Calculated properties

With DFT-PBEsol, we obtain for RbPb2AsBr2 in P-6m2 a bulk elastic modulus of 30 GPa.
Calculations on face-centered cubic Hf with DFT-PBEsol yield a bulk elastic modulus of 108 GPa. In the lab, Hf (P63/mmc) shows a bulk modulus of 108.9 GPa (298 K).
With PBE+D3(BJ), we obtain for TiSSe in P3m1 a bulk elastic modulus of 42 GPa.
Calculations on ordered Ta0.5Nb0.5C in P4/mmm with MACE-MPA-0 (machine-learned potential) yield a bulk elastic modulus of 362 GPa.
With DFT-PBEsol, we obtain for TaRuCoAl intermetallic in P4mm a bulk elastic modulus of 225 GPa.
Calculations on fcc La in Fm-3m with DFT (r2SCAN) yield a bulk elastic modulus of 22 GPa. As measured, it has a bulk modulus of 24.8 GPa (fcc).
With GFN1-xTB (tight binding), we obtain for 4H-Si in P63/mmc a bulk elastic modulus of 84 GPa. Experimentally, Si (Fd-3m) has a bulk modulus of 99 GPa (experimental reference value).
Calculations on the hafnium tungsten nitride Hf2W3N5 in I4/mmm with MACE-MPA-0 (machine-learned potential) yield a bulk elastic modulus of 297 GPa.
Calculations on NaAsF6 in Fm-3m with DFT-PBE yield a bulk elastic modulus of 24 GPa.
Calculations on BaCd2P2 in P-3m1 with PET-MAD-S 1.6 (machine-learned potential) yield a bulk elastic modulus of 54 GPa.
With PET-MAD-S 1.6+D3(BJ) (machine-learned potential), we obtain for HfSiSe in P4/nmm a bulk elastic modulus of 101 GPa.
Calculations on ordered NiSi0.25Ge0.75 in P2_1/m with PET-OMat-S (machine-learned potential) yield a bulk elastic modulus of 139 GPa.